{"formula": "Zn2HgSeTe2", "sg": "Cm", "xc": "DFT (PBEsol)", "remark": "doubtful: the gap is so narrow that the bands may be inverted", "me* [mₑ]": 0.03}
{"formula": "Tl2PtBr2Cl4", "sg": "I4/mmm", "xc": "r2SCAN meta-GGA", "me* [mₑ]": 0.57}
{"formula": "ZnSnBr6", "sg": "R-3", "xc": "DFT-LDA", "me* [mₑ]": 0.23}
{"formula": "Mg4BiPN6", "sg": "Cm", "xc": "DFT (PBEsol)", "me* [mₑ]": 0.32}
{"formula": "SrZnO2", "sg": "R-3m", "xc": "WC", "me* [mₑ]": 0.50}
{"formula": "GaAl2BSb4", "sg": "Pm", "xc": "r²SCAN+SOC", "me* [mₑ]": 0.21}
{"formula": "K2CaSnGeS4", "sg": "Cm", "xc": "DFT (PBEsol)", "me* [mₑ]": 0.42}
{"formula": "Lu3AgO6", "sg": "P2/m", "xc": "DFT (PBEsol)", "me* [mₑ]": 1.06}
{"formula": "MgGeN2", "sg": "R3m", "xc": "r²SCAN+D3(BJ)", "me* [mₑ]": 0.16}
{"formula": "Cu2HgSiSeS3", "sg": "Cm", "xc": "HSE06 hybrid DFT", "me* [mₑ]": 0.19}
{"formula": "ordered In0.8Al0.2P", "sg": "Imm2", "xc": "r²SCAN-L", "me* [mₑ]": 0.10}
{"formula": "ordered Sc0.5In0.25Al0.25N", "sg": "P4mm", "xc": "TASK", "me* [mₑ]": 0.34}
{"formula": "TlZnF3", "sg": "Pm-3m", "xc": "TASK", "me* [mₑ]": 0.56}
{"formula": "RbNaH2Cl4", "sg": "I422", "xc": "r2SCAN meta-GGA", "me* [mₑ]": 0.45}
{"formula": "HfGe4SiN8", "sg": "R3m", "xc": "r2SCAN meta-GGA", "me* [mₑ]": 0.40}
{"formula": "ordered HfCl2I0.5Br1.5", "sg": "P1", "xc": "r²SCAN+D3(BJ)", "remark": "doubtful", "me* [mₑ]": 2.36}
{"formula": "ThTeF2", "sg": "Pmmn", "xc": "MS0", "remark": "doubtful", "me* [mₑ]": 2.16}
{"formula": "SbAsO4", "sg": "I41/a", "xc": "DFT (PBEsol)", "me* [mₑ]": 0.59}
{"formula": "Ag2ZnSiTe4", "sg": "I-4", "xc": "DFT (PBEsol)", "me* [mₑ]": 0.07}
{"formula": "ScInW2O8", "sg": "P-3m1", "xc": "v2-sregTM", "me* [mₑ]": 1.25}
{"formula": "YGe2NbO8", "sg": "I-4", "xc": "DFT (PBEsol)", "me* [mₑ]": 1.83}
{"formula": "SiMoO5", "sg": "C2/c", "xc": "r²SCAN+D3(BJ)", "me* [mₑ]": 1.10}
{"formula": "ordered Zr0.5Ti0.5PtSi", "sg": "P-4m2", "xc": "PBEsol+SOC", "me* [mₑ]": 0.52}
{"formula": "MgLaCuP2", "sg": "P3m1", "xc": "DFT-LDA", "me* [mₑ]": 0.46}